{"formula": "ScTe₄", "sg": "P4/mcc", "xc": "the Boltzmann equation for a metal (r²SCAN, scaled by Ziman's formula, with PBEsol's spin-orbit correction)", "phonon-limited resistivity at 77 K from the Ziman formula (r2SCAN, including any spin-orbit correction) [μΩ·cm]": 19.07}
{"formula": "Ti₃W₂MoB₄", "sg": "Amm2", "xc": "the Boltzmann equation for a metal (r²SCAN, scaled by Ziman's formula, with PBEsol's spin-orbit correction)", "phonon-limited resistivity at 77 K from the Ziman formula (r2SCAN, including any spin-orbit correction) [μΩ·cm]": 1.04}
{"formula": "Sc₄Bi₃Se", "sg": "Cmmm", "xc": "the Boltzmann equation for a metal (r²SCAN, scaled by Ziman's formula, with PBEsol's spin-orbit correction)", "phonon-limited resistivity at 77 K from the Ziman formula (r2SCAN, including any spin-orbit correction) [μΩ·cm]": 5.70}
{"formula": "Y₂SbTe", "sg": "P4/mmm", "xc": "the Boltzmann equation for a metal (r²SCAN, scaled by Ziman's formula, with PBEsol's spin-orbit correction)", "phonon-limited resistivity at 77 K from the Ziman formula (r2SCAN, including any spin-orbit correction) [μΩ·cm]": 4.40}
{"formula": "MgHf₃N₄", "sg": "I4/mmm", "case": "spin-orbit: if heavy", "xc": "the Boltzmann equation for a metal (r²SCAN, scaled by Ziman's formula, with PBEsol's spin-orbit correction)", "phonon-limited resistivity at 77 K from the Ziman formula (r2SCAN, including any spin-orbit correction) [μΩ·cm]": 2.24}
{"formula": "Cu3Ti-type Cu₃Sn", "xc": "the Boltzmann equation for a metal (r²SCAN, scaled by Ziman's formula, with PBEsol's spin-orbit correction)", "phonon-limited resistivity at 77 K from the Ziman formula (r2SCAN, including any spin-orbit correction) [μΩ·cm]": 1.20}
{"formula": "CuSbSe", "sg": "Pmn2₁", "xc": "the Boltzmann equation for a metal (r²SCAN, scaled by Ziman's formula, with PBEsol's spin-orbit correction)", "phonon-limited resistivity at 77 K from the Ziman formula (r2SCAN, including any spin-orbit correction) [μΩ·cm]": 11.17}
{"formula": "HfIrAl5", "sg": "P4/mmm", "xc": "the Boltzmann equation for a metal (r²SCAN, scaled by Ziman's formula, with PBEsol's spin-orbit correction)", "phonon-limited resistivity at 77 K from the Ziman formula (r2SCAN, including any spin-orbit correction) [μΩ·cm]": 2.49}
{"formula": "TaZnGa₂", "sg": "P4/mmm", "case": "spin-orbit: if heavy", "xc": "the Boltzmann equation for a metal (r²SCAN, scaled by Ziman's formula, with PBEsol's spin-orbit correction)", "phonon-limited resistivity at 77 K from the Ziman formula (r2SCAN, including any spin-orbit correction) [μΩ·cm]": 5.19}
{"formula": "HfSb", "sg": "P2₁3", "xc": "the Boltzmann equation for a metal (r²SCAN, scaled by Ziman's formula, with PBEsol's spin-orbit correction)", "phonon-limited resistivity at 77 K from the Ziman formula (r2SCAN, including any spin-orbit correction) [μΩ·cm]": 4.20}
{"formula": "CuAu2SbTe4", "sg": "I-42m", "xc": "the Boltzmann equation for a metal (r²SCAN, scaled by Ziman's formula, with PBEsol's spin-orbit correction)", "phonon-limited resistivity at 77 K from the Ziman formula (r2SCAN, including any spin-orbit correction) [μΩ·cm]": 30.79}
{"formula": "YPtIn₄", "sg": "Cmcm", "xc": "the Boltzmann equation for a metal (r²SCAN, scaled by Ziman's formula, with PBEsol's spin-orbit correction)", "phonon-limited resistivity at 77 K from the Ziman formula (r2SCAN, including any spin-orbit correction) [μΩ·cm]": 5.56}
{"formula": "TaW₇", "sg": "P4/mmm", "xc": "the Boltzmann equation for a metal (r²SCAN, scaled by Ziman's formula, with PBEsol's spin-orbit correction)", "phonon-limited resistivity at 77 K from the Ziman formula (r2SCAN, including any spin-orbit correction) [μΩ·cm]": 0.78}
{"formula": "YTh₃", "sg": "C2/m", "xc": "the Boltzmann equation for a metal (r²SCAN, scaled by Ziman's formula, with PBEsol's spin-orbit correction)", "phonon-limited resistivity at 77 K from the Ziman formula (r2SCAN, including any spin-orbit correction) [μΩ·cm]": 10.23}
{"formula": "HfZr2N", "sg": "Cmc21", "xc": "the Boltzmann equation for a metal (r²SCAN, scaled by Ziman's formula, with PBEsol's spin-orbit correction)", "phonon-limited resistivity at 77 K from the Ziman formula (r2SCAN, including any spin-orbit correction) [μΩ·cm]": 8.60}
{"formula": "NbW₂C₂", "sg": "R3̄m", "xc": "the Boltzmann equation for a metal (r²SCAN, scaled by Ziman's formula, with PBEsol's spin-orbit correction)", "phonon-limited resistivity at 77 K from the Ziman formula (r2SCAN, including any spin-orbit correction) [μΩ·cm]": 4.04}